DFT results

We ran HSE06@PBE on NaLuO2 in I41/amd and found that its theoretical smallest direct gap is 5.879 eV.
We ran PET-OMat-S (machine-learned potential) on In₃AlGa₂Sb₆ in P31m, no. 157 (remark: without LO-TO splitting) and found that its highest zone-center phonon is 274 cm-1.
We ran DFT-LDA on PbIn₂ZrO₆ in R32, no. 155 (remark: doubtful: it includes the strain energy of another functional's geometry) and found that its formation energy is -2.19 eV/atom.
When Al₄Sb₃P in P-43m, no. 215 ((001) in-plane biaxial strain of -3%) is calculated with GGA-PBEsol (remark: without LO-TO splitting), the highest zone-center phonon is 382 cm-1.
We ran GGA-PBEsol on Cu₄CdZnSn₂S₈ in P-42m, no. 111 ((001) in-plane biaxial strain of -1%) and found that its lattice constant a is 5.397 Å, its lattice constant c is 10.96 Å, its density is 4.815 g/cm³, its mean distance to the nearest neighbour is 2.312 Å, its shortest distance from Sn to its first shell of neighbours is 2.440 Å and its longest distance from Sn to its first shell of neighbours is 2.443 Å.
When CdSiBi₂ in P-4m2, no. 115 is calculated with DFT-LDA (remark: doubtful), the mean Fermi velocity is 5.913 10⁵ m/s.
When WRuS4 in P21/c (at 5 GPa) is calculated with PET-OMat-S (machine-learned potential), the volume is 15.6 Å³/atom.
When Hf₂CN in Cm, no. 8 is calculated with GGA-PBE, the formation energy is -1.45 eV/atom.
We ran GGA-PBEsol on MgCdZn₂O₄ in Amm2, no. 38 (+2% [100] uniaxial strain) and found that its theoretical smallest direct gap is 0.686 eV.
We ran GGA-PBEsol on Sc₂InAlO₆ in P-6m2, no. 187 and found that its hole mass (harmonic mean over directions) is 1.280 m_e.
We ran revPBE on Mn₃Co₄Ni in Amm2, no. 38 (remark: doubtful: it includes the strain energy of another functional's geometry) and found that its formation energy is 0.15 eV/atom.
When a two-dimensional (2D) nanosheet of Sb₂Te₃ (in-plane uniaxial ε = +1%, ⊥ shortest lattice translation) is calculated with HSE06@PBE, the theoretical band gap is 1.14 eV.